Calculations on Sr2ScSbO6 (P21/c, monoclinic) with G0W0 with spin-orbit coupling yield a calculated band gap of 6.57 eV.
Calculations on Mg2Sn2AsP3 (C2, monoclinic) with DD-r2SCANH with spin-orbit coupling yield a calculated band gap of 2.08 eV.
With r²SCAN, we obtain for Sr4Cu3Mn2O4Se4 (Ibam, orthorhombic) a calculated band gap of 0.00 eV.
Calculations on Ca4Ta2O9 (P-3c1, trigonal) with G0W0 with spin-orbit coupling yield a calculated band gap of 6.99 eV.